DFT results

According to DFT (PBEsol), a neutral P vacancy in GaP [R-3m] (28-atom cell) has a calculated widest gap near the Fermi level of 0.476 eV and a calculated gap between filled and empty levels of 0.000 eV. Experimentally, GaP (F-43m) has a band gap of 2.24 eV (p-type).